1. substitutional Al on an Hf site near the amorphous HfO2/amorphous Al2O3 interface, 1.1 Å into the amorphous HfO2 from interface 2, at a site bonded to 6 O, Fermi level at the VBM of amorphous HfO2, against fcc Al and hcp Hf: r2SCAN meta-GGA (remark: one site in one model; not checked against measurements) formation energy (charge 0) 3.78 eV, formation energy (charge -1) 4.19 eV
2. AlN (aluminum nitride), nearest-neighbor B_Al–V_N pair, charge +1, Cs symmetry, atom: the defect's B, with 3 N as neighbours: r2SCAN meta-GGA on-site force constant (stiffest axis, with all other atoms held) 26.4 eV/Å², on-site force constant (middle axis, with all other atoms held) 26.2 eV/Å², on-site force constant (softest axis, with all other atoms held) 16.2 eV/Å²
3. O dangling bond (backed by one Si) near the interface of amorphous SiO2 on monolayer MoS2, 0.8 Å into the a-SiO2 from interface 2: TASK (remark: one site in one model; a metastable level in HSE06; includes a wider rearrangement of the stack; the same calculation in HSE06 missed its lab check) transition level above valence band of monolayer MoS2 (+1/0) 0.51 eV, transition level above valence band of monolayer MoS2 (0/-1) 0.44 eV
4. zinc-blende SiGe (F-43m), Sn on Ge's site next to a vacancy of Si, an ordered alloy, charge 0, spin 1, about C3v symmetry, nucleus: Si with 4 Ge at 2.40 Å, 6.09 Å from the atom with the most spin, mean of 6 alike: r2SCAN on HSE06 geometries (remark: the ground state is unsure; probably depends on the cell's size; the isotropic part lacks core polarization) isotropic ²⁹Si hyperfine coupling a -3.50 MHz, axial ²⁹Si hyperfine coupling b (A∥ = a + 2b) -0.93 MHz
5. SrF2(111), reaction Sr* + 2 F* + 2 C2H6(g) → Sr vacancy + Sr(C2H5)2(g) + 2 HF(g) at a top Sr atom (originally bonded to 7 F), 1.29 nm² cell: ωB97M-V//r2SCAN+rVV10 (remark: r2SCAN+rVV10 missed its lab check on which materials etch) overall reaction energy per atom removed 12.64 eV
6. gaseous GeMe3(OH), name: hydroxytrimethylgermane: binary-encounter-Bethe (BEB) theory on G0W0 levels//ωB97X-D3(BJ) (remark: not checked against measurements) total electron-impact ionization cross section at 12 eV 0.330 Å², total electron-impact ionization cross section at 15 eV 1.67 Å², total electron-impact ionization cross section at 20 eV 5.20 Å², total electron-impact ionization cross section at 30 eV 10.2 Å², total electron-impact ionization cross section at 50 eV 14.2 Å², total electron-impact ionization cross section at 70 eV 15.0 Å²
7. trivalent Si center back-bonded to two Si atoms and one O atom near the Si(001)/Al2O3 interface, 0.6 Å into the Si from interface 1, the upper (001) face of Si against Al2O3, total charge 0, reaction: Si-H + NH3 → Si-NH2 + H2: HISS + transition-state theory with a kT/h prefactor (remark: one path at one site in one model; the bonds that change differ from those named; not checked against measurements) log10 of the zero-point-corrected forward rate per second (at 125 °C) -1.2, log10 of the zero-point-corrected forward rate per second (at 400 °C) 4.8
8. bixbyite indium oxide, nearest-neighbor Zn_In–Zn_In pair, most stable configuration of each charge state: HSE06 hybrid DFT (remark: the pair may not be bound; not checked against measurements) lowest principal value of the elastic dipole (positive if it expands the crystal) (charge -2, Fermi level at the valence band top) -6.1 eV, middle principal value of the elastic dipole (positive if it expands the crystal) (charge -2, Fermi level at the valence band top) -5.4 eV, highest principal value of the elastic dipole (positive if it expands the crystal) (charge -2, Fermi level at the valence band top) -4.7 eV
9. antipolar orthorhombic (Pbca) Hf0.5Zr0.5O2 with Ce on 12.5% of the cation sites, clamped to the polar phase's (001) plane at 0% biaxial strain, in its own lowest orientation, one quasi-random Hf14Zr14Ce4O64 cell: r2SCAN+rVV10 effective coordination number of O 3.4, mean bond length of O 2.155 Å
10. perovskite SrZrO3 with 6 Zr replaced by Sn in a supercell of 8 formula units, single quasirandom supercell, lattice fixed at its zero-stress parameters, P21/m phase, a ≤ b ≤ c in pseudocubic notation, single-domain state at 0 K: DFT-LDA (remark: not checked against measurements) permittivity between fields of ±1 MV/cm (along a) 19.8, polarization induced by 1 MV/cm (along a) 1.66 μC/cm², energy density stored at 1 MV/cm (along a) 0.83 J/cm³
11. Pd3/MoS2 monolayer, freestanding, with 1 in 16 top S atoms vacant, most favorable adsorption geometry found, cluster unreacted with the surface: r2SCAN+rVV10 (remark: this method missed its lab check; this method wrongly makes the bulk metal magnetic; the flat form isn't level) energy per atom relative to the bulk metal 1.03 eV
12. Ag solute at the Σ5(310)[001] STGB in bcc W, Γ = 1/0.79 atoms/nm²: r2SCAN meta-GGA (remark: not checked against measurements) free-surface segregation energy from a substitutional site in bulk W (negative if bound) (solute at its most stable site on either fracture surface) -3.24 eV
13. monoclinic hafnium oxide (P2_1/c), nearest-neighbor C_O–Lu_Hf pair, charge +2, spin 1/2, on the O site with 3 Hf at a mean 2.08 Å, about C1 symmetry, nucleus: O with 4 Hf at 2.12 to 2.28 Å, 2.56 Å from the atom with the most spin: HSE06 hybrid DFT net p spin on the atom (in its PAW sphere) 0.010 electrons
14. amorphous In-Ga oxide (In:Ga = 3:1), In atom (neighbours O at 2.07, 2.13, 2.15, 2.21, 2.27 and 2.43 Å; nearest metal Ga at 2.94 Å; 4.46 Å from the defect) at an O vacancy with one H 3.4 Å away (charge 0; as H on metal; the missing O was bonded to 2 In and 1 Ga; the metals nearest to the vacant site are In at 2.0 Å, In at 2.1 Å, In at 3.4 Å, In at 3.5 Å and In at 3.7 Å): r2SCAN meta-GGA (remark: a learned potential made the glass; this form is never the stable one in HSE06) net s spin on the atom (in its PAW sphere) 0.001 electrons, net p spin on the atom (in its PAW sphere) 0.000 electrons, net d spin on the atom (in its PAW sphere) 0.001 electrons
15. interstitial-type O defect near the boundary of non-crystalline HfO2 on non-crystalline In2O3, 1.1 Å into the amorphous In2O3 from interface 2, bonded to 2 In + 1 O at charge +2, bonded to 1 Hf + 3 In at charge -2: TASK (remark: one site in one model; a metastable level in HSE06; the glass itself may hold the carrier; includes a wider rearrangement of the stack; the defect moves or rebonds away from this site; not converged with the cell's size; its depth differs with its charge; the same calculation in HSE06 missed its lab check) transition level above valence band of amorphous In2O3 (+2/+1) 1.14 eV, transition level above valence band of amorphous In2O3 (+1/0) 0.77 eV
16. aluminum vacancy near the interface of (0001)-oriented Al0.25Ga0.75N with Al2O3, d = 0.8 Å from interface 1 into Al0.25Ga0.75N, (0001) Ga-face of Al0.25Ga0.75N abutting Al2O3, NN: 3 N + 1 O: HSE06 hybrid DFT (remark: one site in one model; this method missed its lab check) isotropic N-14 hyperfine coupling of the atom with the most spin (charge state -1) 17.7 MHz
17. β-Si3N4(0001) surface terminated with 6.0 NH2 and 6.0 NH per nm², band of the Si-N stretch of NH2 bonded to Si (3 modes per cell) at the reacting site before the step N-H* + SiPh(OMe)3 → N-SiPh(OMe)2* + MeOH, lateral cell size 1.5 nm²: r2SCAN+rVV10 (remark: such values missed their lab check in r2SCAN+rVV10) harmonic wavenumber of the band's lowest mode 833 cm-1, harmonic wavenumber of the band's highest mode 846 cm-1, harmonic wavenumber (as seen by a field normal to the surface) 846 cm-1, harmonic wavenumber (as seen by a field parallel to the surface) 833 cm-1
18. gas-phase ion-pair formation e⁻ + Co(CO)(NO)(PMe3) → Co(CO)(PMe3)⁺ + NO⁻ + e⁻: B2GP-PLYP-D3(BJ)//ωB97X-D3(BJ) (remark: not checked against measurements) thermochemical threshold energy at 0 K 7.14 eV
19. otherwise uncovered (110) surface of GaAs, reaction H* + H* → H2(g) (recombinative desorption) at two bonded surface atoms (Ga-H and Sb-H), 1.35 nm² slab cell: transition-state theory on RPBE//r2SCAN+rVV10 (remark: r2SCAN+rVV10 missed its lab check on barriers) log10 of the rate constant of crossing the barrier in s⁻¹ (400 °C) 6.2, log10 of the rate constant of crossing the barrier in s⁻¹ (550 °C) 7.4, log10 of the rate constant of crossing the barrier in s⁻¹ (700 °C) 8.3
20. antiparallel bilayer of CdI2-type ZnBr2 on ZrSe2 with AbC BaC stacking, site order bottom to top, uppercase = anion, coherently strained layers: optB86b-vdW (remark: not checked against measurements) electrostatic potential step (vacuum above minus below) 61.3 mV, interlayer shear mode of rigid layers 12.1 cm-1, interlayer breathing mode of rigid layers 29.7 cm-1
21. amorphous GeSe2, one CO2 molecule, at one cell's bottleneck, centred 2.62 Å from the nearest atom of the undisturbed glass, closest contact O to Se 2.85 Å: transition-state theory on r2SCAN+rVV10 (remark: not checked against measurements; a learned potential made the glass; may hold only below about 10^5 Pa; the top is approximate, as no saddle converged; uncertain by an order of magnitude or more; a real film may be far more permeable) log10 of the permeability in mol/(m s Pa) (that cell's, dilute gas, 25 °C) -18.8
22. amorphous Ga-Zn-O with Ga:Zn = 1:5, O atom (neighbours Zn at 1.88 Å (which has 4 O), Zn at 1.90 Å (4 O), Zn at 1.90 Å (4 O)), defect-free quenched configuration #5, spectral broadening 1 eV, measured ZnO peak used as the energy calibration standard: LAK with a full core hole on r2SCAN geometries (remark: not checked against measurements; a learned potential made the glass) peak cross-section of the O K-edge absorption (1st of 3 peaks) 0.80 Mb, peak cross-section of the O K-edge absorption (2nd of 3 peaks) 0.80 Mb, peak cross-section of the O K-edge absorption (3rd of 3 peaks) 0.46 Mb
23. hexagonal La2O3 (P-3m1), Hf on La's site next to a vacancy of La, charge -1, spin 1/2, about C1 symmetry, nucleus: La with 8 O at 2.38 to 2.89 Å, 2.79 Å from the atom with the most spin: r2SCAN on HSE06 geometries (remark: this charge is never the stable one; not fully relaxed) net spin on the atom (in its Voronoi cell) -0.009 electrons
24. Ti2CN (I4_1/amd), Mg hopping between interstitial positions, chemically ordered alloy: r2SCAN meta-GGA Bader charge of Mg (at the transition state) 1.59 e, magnetic moment of Mg (at the transition state) 0 μB, relaxation volume (at the transition state) 20.8 Å³, shortest Mg-N distance (at the transition state) 1.81 Å, shortest Mg-C distance (at the transition state) 1.92 Å, shortest Mg-Ti distance (at the transition state) 2.08 Å
25. cubic boron nitride, Mn_B, charge +1, spin 1/2, about D2d symmetry, nucleus: Mn with 4 N at 1.75 Å, part of the defect and with the most spin: HSE06 hybrid DFT (remark: transition-metal guests' couplings missed their lab check; the orbital term is left out, and may be large) isotropic ⁵⁵Mn hyperfine coupling a -53.8 MHz, axial ⁵⁵Mn hyperfine coupling b (A∥ = a + 2b) 148 MHz
26. diamond (carbon), Mo_C, charge +1, spin 1/2, about C2v symmetry, nucleus: C with 4 C at 1.54 to 1.56 Å, 2.94 Å from the atom with the most spin, mean of 4 alike: HSE06 hybrid DFT isotropic ¹³C hyperfine coupling a 0.88 MHz, axial ¹³C hyperfine coupling b (A∥ = a + 2b) 0.78 MHz, net spin on the atom (in its Voronoi cell) 0.002 electrons
27. N_3≡As configuration, As substituting for the dangling-bond Si, near the interface of Si3N4 on the polar GaN faces, interface 2 between GaN (N face, (000-1)) and amorphous Si3N4, 1.0 Å into the Si3N4: HISS (remark: one site in one model; a metastable level in HSE06; the same calculation in HSE06 missed its lab check) transition level above valence band of GaN (0/-1) 3.70 eV
28. wurtzite GaN (P63mc), Ca on Ga's site next to Ge on Ga's site, charge +1, spin 1/2, about C1 symmetry, nucleus: Ga with 4 N at 1.92 to 1.96 Å, 1.96 Å from the atom with the most spin, the higher in isotropic coupling's size of 2 such: HSE06 hybrid DFT (remark: the isotropic part lacks core polarization) principal ⁶⁹Ga hyperfine value (smallest in size) -95.4 MHz, principal ⁶⁹Ga hyperfine value (middle in size) -98.4 MHz, principal ⁶⁹Ga hyperfine value (largest in size) -100 MHz
29. TiSi2 (titanium disilicide) (Cmcm), N hopping between interstitial positions: r2SCAN meta-GGA (remark: not checked against measurements; an unconverged hop may be higher) migration barrier for diffusion within the (010) plane (without zero-point energy) 1.12 eV, migration barrier for diffusion within the (010) plane (with zero-point energy) 1.09 eV
30. normal spinel magnesium aluminate, K_Mg: HSE06 hybrid DFT (remark: a further charge may be stable; not checked against measurements) lowest stable charge -1 e
31. water-induced Si–Ge bond scission in aqueous Si(OH)F2-GeH3 (a molecular model of SiGe), in neat water with 3 additional explicit waters, associative route: ωB97M-V/C-PCM//B3LYP-D4 (remark: this method missed its lab check; ωB97M-V's barriers for Ge and SiGe are far above those from measured etch rates) Gibbs energy barrier at 25 °C (largest rise from the reactants or any minimum reached first) 77.8 kJ/mol, log10 of the Eyring rate per bond in s⁻¹ (25 °C, in pure water) -0.8
32. hydroxylated rutile SnO2(110) with surface densities of 4.7 terminal and 4.7 bridging OH per nm², surface Sn atom (bonded to 5 O, and to O of the adsorbate; 1.9 Å below the adsorbate-free surface's top heavy atom) beside the adsorbed product of the step OH* + EtOH → OEt* + H2O, coverage = 0.78/nm2: HSE06 ΔSCF on r2SCAN+rVV10 geometries (remark: its lab check passed, but had no case like this; the product may have lower forms) core-level Sn 3d5/2 binding-energy shift (relative to the substrate's own line) 0.00 eV